Simulation summary

Crystal & Symmetry & Case & Method & Result \\
\hline
NaAsSSe & R3m & - & PET-OMAD-S+D3(BJ) (machine-learned potential) & E_f -0.61 eV/atom \\
Y2InAlN4 & P2/m & - & DFT-PBEsol & Hill shear modulus 90.40 GPa; Young's modulus E in the Hill approximation 233.0 GPa; polycrystalline Poisson's ratio ν (Hill average) 0.289; longitudinal sound speed in the polycrystalline material 6.954 km s⁻¹; transverse wave speed cT in a polycrystalline solid 3.789 km s⁻¹ \\
TiSiO4 (titanium orthosilicate) & P2 & +2.25% axial strain in the [010] direction & rigid-ion Morse (force field) & strain-induced change in total energy 0.996 meV per atom; uniaxial stress (+ tensile, − compressive) 0.924 GPa \\
Mg3Pb3Zn2S8 & C2/m & - & DFT-r2SCAN & E_f -0.99 eV/atom \\